Calculations on CaSn2S3 (I4/mmm) with LDA (remark: without LO-TO splitting) yield a highest zone-center phonon frequency of 229 cm⁻¹.
Calculations on Rb5AgO2Te (P4/mmm) with PBEsol yield a mean electronic relative permittivity of 3.509 and a long-wavelength refractive index (mean over directions) of 1.873.
With PBEsol, we obtain for GaAlNP (P3m1) a bulk modulus of 110 GPa.
Calculations on V5Al (Cmmm) with r2SCAN yield a volume of 14 Å³ per atom.
Calculations on YTlSe2 (P63/mmc) (-2% (0001) biaxial strain) with PBEsol yield a static dielectric constant of 22.
Calculations on Nb6AlIn2C3 (Cm) with BEEF-vdW yield a volume of 16 Å³ per atom.
Calculations on YIrNiP2 (I-4m2) with LDA yield a formation energy of -1.0 eV per atom.
With SevenNet-0+D3(BJ) (machine-learned potential), we obtain for Na3GaP2O8 (C2/m) a lowest optical phonon at the zone centre (negative if imaginary) of 63.12 cm⁻¹.